Crystal & System & Method & Remark & Result \\
\hline
amorphous SiO$_{2}$ (4.1 OH/nm²) & etch step (*O)3Si(OH) + HF(g) → (*O)2SiF(OH) + *OH (HF breaking the Si-O back bond, with a neighbouring group of the surface as the proton's relay), site with one Si atom initially bonded to four O atoms (1.59, 1.61, 1.64, 1.65 Å), 1.45 nm² surface cell & r2SCAN+rVV10 & this method missed its lab check on barriers; one patch of a glass that a learned potential made; one site of one small amorphous model; the surface is metastable, as it has a lower form & reaction barrier with respect to the adsorbed reactant 0.98 eV; E$_{TS}$ relative to the separated reactants 0.20 eV; transition-state energy relative to the final state, E$_{TS}$ − E$_{FS}$ 1.52 eV \\
Si(100)-(2×1), with one OH and one H on each dimer, and every OH on the same side of the row & etch step (*Si)2(*SiH)Si(OH) + H2O(g) + H2O(g) → (*Si)(*SiH)Si(OH)2 + *SiH + H2O(g) (H2O breaking the Si-Si back bond, with a second H2O as the proton's relay), 1.18 nm² cell & ωB97M-V//r2SCAN+rVV10 & r2SCAN+rVV10 missed its lab check on barriers; a higher saddle may lie on the way & reaction barrier with respect to the adsorbed reactant 1.81 eV; E$_{TS}$ relative to the separated reactants 0.60 eV; E$_{a}$,rev (from the adsorbed products) 1.64 eV \\